Computed values

Fe6CoPt (#123) was studied in PET-OMat-S (machine-learned potential) (remark: without LO-TO splitting), where its highest zone-center phonon frequency equals 278 cm⁻¹.

Ti4ZnSiC2 (#187) was studied in GGA-PBE, where its lattice constant a equals 3.057 Å, its lattice constant c equals 13.28 Å, its density equals 4.774 g/cm³ and its mean distance to the nearest neighbour equals 2.279 Å.

Within GGA-PBE, Li2Au3Cl6 (#12) (at 3 GPa) (remark: doubtful) is found to have a density of states within about 0.4 eV of the Fermi level of 0.349 states/eV per atom.

NbWO4 (#65) (+2.25% shear strain between [001] and [100]) was studied in GGA-PBE (remark: doubtful: the average over energy may be far from the value at the Fermi level itself, and can even change the other way), where its density of states within about 0.2 eV of the Fermi level equals 0.475 states/eV per atom.

Within LDA+U, Li3CuF6 (#148) (remark: doubtful: it includes the strain energy of another functional's geometry) is found to have an energy relative to the Pna21 structure of 2.46 meV/atom.

Within PBE+D3(BJ), ZrMo3S8 (Pmm2) (+2.4% biaxial strain in the (010) plane) is found to have a longest distance from Zr to its first shell of neighbours of 2.581 Å and a strain normal to the (010) plane of -0.850 %.

Within AM05, Ti3Ta3C4Si2 (#156) is found to have a volume of 12.2 Å³ per atom.

Within DFT-LDA, Ni5In4Sn (#8) (remark: doubtful: it includes the strain energy of another functional's geometry) is found to have a formation energy of -0.01 eV per atom.